DFT results

* W(110) (bare) against a-Si3N4 terminated by NH2 at 4.3 per nm² and NH at 4.3 per nm², initial uptake of trichloro(cyclopentadienyl)hafnium after the inhibitor acetylacetone (enol) (100 Pa; a full layer wherever it stays), precursor supplied at 10 Pa: transition-state theory on rev-vdW-DF2//r2SCAN+rVV10 (no better than guessing on published processes) (remark: this method missed its lab check on sticking probabilities; first steps on ideal surfaces, not a film's selectivity; one patch of a glass that a learned potential made; the limits are for a further step that takes 1 s or no time; the slab has a lower form; this approach missed its lab check on selectivity; uptake on W(110) is rough) lower limit of log10 of the uptake rate on W(110) over that on Si3N4 (150 °C) -22.3, lower limit of log10 of the uptake rate on W(110) over that on Si3N4 (250 °C) -18.4, lower limit of log10 of the uptake rate on W(110) over that on Si3N4 (350 °C) -17.2, upper limit of log10 of the uptake rate on W(110) over that on Si3N4 (150 °C) -19.7, upper limit of log10 of the uptake rate on W(110) over that on Si3N4 (250 °C) -15.7, upper limit of log10 of the uptake rate on W(110) over that on Si3N4 (350 °C) -12.9